First-principles data

Q: What does PBE+SOC give for CaMgAsI (space group Pmm2)?
A: The formation energy is -0.96 eV/atom.

Q: What does PBE+U give for LiSrNiF₆ (space group P3̄1c)?
A: The formation energy is -3.02 eV/atom.

Task: estimate the r2SCAN result for TaW₂Mo₂C₅ (space group P6̄m2).
Answer: formation energy -0.24 eV/atom

Task: estimate the PBE result for TaSbO (space group C2/m) (remark: doubtful: it includes the strain energy of another functional's geometry).
Answer: formation energy -0.98 eV/atom

Task: estimate the LDA result for NbReS₄ (space group P6̄m2) (remark: doubtful: it includes the strain energy of another functional's geometry).
Answer: formation energy -0.86 eV/atom

Q: What does r2SCAN give for CdZnTe₂ (space group P3m1) (remark: doubtful: it includes the strain energy of another functional's geometry)?
A: The formation energy is -0.54 eV/atom.

Q: What does vdW-DF-cx give for GaY₃N₄ (space group P3m1) (remark: doubtful: it relaxed to a cell whose proportions differ from the given one's by over 8%)?
A: The formation energy is -1.55 eV/atom.

Task: estimate the PBEsol result for CuBS₂ (space group I4̄2d) (remark: doubtful: it includes the strain energy of another functional's geometry).
Answer: formation energy -0.42 eV/atom

Q: What does SCAN give for Ti3NbSi8 (space group C222) (remark: doubtful: it includes the strain energy of another functional's geometry)?
A: The formation energy is -0.52 eV/atom.

Q: What does SCAN give for Al₃PAs₂ (space group P3m1) (remark: doubtful: it includes the strain energy of another functional's geometry)?
A: The formation energy is -0.65 eV/atom.

Task: estimate the PBE+U result for V₂Ti₂O₇ (space group Ima2).
Answer: formation energy -2.77 eV/atom

Task: estimate the PBE result for SmMnCu₄In (space group Pnma).
Answer: formation energy -0.12 eV/atom

Task: estimate the r2SCAN result for Al₃NbC₄ (space group Cmmm).
Answer: formation energy 0.12 eV/atom

Q: What does MS2 give for Fe5Co4Pd (space group P4/mmm) (remark: doubtful: it includes the strain energy of another functional's geometry)?
A: The formation energy is -0.16 eV/atom.

Task: estimate the PBEsol result for SnGe₄Se₂Te₃ (space group Cm).
Answer: formation energy -0.18 eV/atom

Q: What does MACE-MPA-0 (machine-learned potential) give for CaBGeC (space group P4/nmm)?
A: The formation energy is 0.14 eV/atom.

Task: estimate the revTPSS result for CaAl₂HfO₆ (space group Pmma) (Pmma ordering, 67% unlike pairs) (remark: doubtful: it includes the strain energy of another functional's geometry).
Answer: formation energy -3.17 eV/atom

Q: What does rev-vdW-DF2 give for Sn3C2Ge (space group P3m1)?
A: The formation energy is 0.73 eV/atom.

Q: What does r2SCAN give for α-quartz GeO2 (space group P3121) (remark: doubtful: it includes the strain energy of another functional's geometry)?
A: The formation energy is -1.73 eV/atom.
Experimentally, it has a formation enthalpy of -540.1 kJ/mol (quartz form, 298 K).

Task: estimate the PBE result for Cd2Ge2SSeTe2 (space group Pmm2).
Answer: formation energy -0.27 eV/atom

Task: estimate the MACE-MPA-0 (machine-learned potential) result for Ga₃AlN₃P (space group P3m1).
Answer: formation energy -0.55 eV/atom

Task: estimate the r2SCAN result for L10 NiCu (space group P4/mmm) (remark: doubtful: it includes the strain energy of another functional's geometry).
Answer: formation energy 0.09 eV/atom

Task: estimate the SevenNet-l3i5 (machine-learned potential) result for YNbO₄ (space group P2₁).
Answer: formation energy -2.99 eV/atom

Q: What does r2SCAN give for AuAlTe₂ (space group P3̄m1)?
A: The formation energy is -0.11 eV/atom.